Computed values

r2SCAN meta-GGA run on Fe₂LaSi₂ (I4/mmm) finished: ρ_calc = 5.94 g/cm3, energy relative to competing phases = 26 meV/atom, cohesive energy per atom = 5.00 eV atom⁻¹, D(E_F) = 0.53 per eV per atom
r2SCAN meta-GGA run on As₂BaPd₂ (P4/mmm), (112) surface plane finished: surface energy γ = 0.77 J m⁻²
r2SCAN meta-GGA run on BiNiRhTe (P3m1) finished: ΔE_f = -0.17 eV atom⁻¹
r²SCAN+rVV10 run on NaRhSiSr (P4/nmm), (001) surface plane finished: surface energy γ = 0.39 J m⁻²
PBEsol run on AlN: AlN with 2 B and 1 Si added, and 2 Al removed, in charge state +2, structure 750cb8 finished: E − E_initial = 0.71 eV
r2SCAN meta-GGA run on MgMoO₃ (C2/m), (111̄) surface plane finished: surface energy γ = 1.27 J m⁻²
RPBE run on AcInPt (P6̄2m), (112̄1) surface plane finished: hydrogen adsorption energy calculated with the RPBE functional = -0.18 eV
r²SCAN hyperfine tensors run on NV⁻ in 3C-SiC with cap Ge+Ge at (0, +0.6, 0)% strain, 0.9% ¹³C and 4.7% ²⁹Si finished: mean number of nuclear memory spins per centre = 0.769